Simulation summary

LDA predicts that the (112̄0) face of KBiSSe in R3m (10.4 Å thick layer) (remark: doubtful: it includes the strain energy of another functional's geometry) has a specific surface energy of 0.57 J m⁻².

vdW-DF3-opt1 predicts that the (100) face of Ca₂Pd₂Bi in C2/c (19.4 Å thick layer) (remark: doubtful: it includes the strain energy of another functional's geometry) has a specific surface energy of 0.92 J m⁻².